DFT results

crystal, space group, case, method, remark, result
VO2, -, "(100) surface slab, thickness ~9 Å, Se replacing the outermost O atoms", DFT-PBE, -, DOS near EF (about ±0.2 eV) 0.467 states/eV per atom; degree of spin polarisation around EF 72.17 %; maximum local spin moment 1.069 μ_B
hcp Hf, P63/mmc, "(10-10) surface, 13.7 Å film", DFT-r2SCAN, -, DOS near EF (about ±0.2 eV) 1.105 states/eV per atom
rhombohedral Mn3Fe4, "R-3m, #166", "(0001) surface, 11.2 Å thick film", DFT-PBEsol, doubtful, DOS near EF (about ±0.2 eV) 1.131 states/eV per atom; degree of spin polarisation around EF 23.66 %; maximum local spin moment 2.609 μ_B
cubic OsRhAl2, "Fm-3m, #225", "(110) surface, 12.7 Å thick film", DFT-PBE, -, DOS near EF (about ±0.2 eV) 0.535 states/eV per atom
NiO, -, "(001) surface slab, thickness ~8 Å, Zn replacing the outermost Ni atoms", DFT-PBEsol, -, DOS near EF (about ±0.2 eV) 0.182 states/eV per atom; degree of spin polarisation around EF -8.50 %; maximum local spin moment 1.463 μ_B
orthorhombic CoNiGe2, "Pmn21, #31", -, RPBE, -, DOS near EF (about ±0.2 eV) 0.396 states/eV per atom
MnP-type ZrTe, "Pnma, #62", "(010) surface, 3.7 Å thick film", DFT-PBEsol, -, DOS near EF (about ±0.2 eV) 1.097 states/eV per atom
CoCuSi2, Pmn21, "(100) surface, 10.2 Å film", DFT-PBE, -, DOS near EF (about ±0.2 eV) 0.460 states/eV per atom
orthorhombic W3Ag, "Cmmm, #65", -, r²SCAN+rVV10, -, DOS near EF (about ±0.2 eV) 0.574 states/eV per atom; avg. Fermi velocity vF 5.563 10⁵ m/s
HfZr2N3, I4/mmm, "(110) surface, 6.9 Å film", DFT-PBE, -, DOS near EF (about ±0.2 eV) 0.362 states/eV per atom
rhombohedral Si3C, "R3m, #160", "(11-20) surface, 5.1 Å thick film", DFT-PBEsol, -, DOS near EF (about ±0.2 eV) 0.379 states/eV per atom
trigonal Pt2Ni, "P-3m1, #164", "(0001) surface, 6.5 Å thick film", DFT-PBE, -, DOS near EF (about ±0.2 eV) 1.338 states/eV per atom; degree of spin polarisation around EF -69.33 %; maximum local spin moment 1.000 μ_B
orthorhombic TiNiSi, -, "(010) surface, 7.3 Å thick film", DFT-r2SCAN, -, DOS near EF (about ±0.2 eV) 0.908 states/eV per atom
rock-salt NbC, Fm-3m, "(001) surface, 13.3 Å film", DFT-r2SCAN, -, DOS near EF (about ±0.2 eV) 0.314 states/eV per atom
L12 PdNi3, -, "(111) surface, 8.4 Å thick film", AM05, -, DOS near EF (about ±0.2 eV) 1.909 states/eV per atom; degree of spin polarisation around EF -82.95 %; maximum local spin moment 0.731 μ_B
WGeSi, I4mm, "(100) surface, 4.9 Å film", WC, -, DOS near EF (about ±0.2 eV) 0.489 states/eV per atom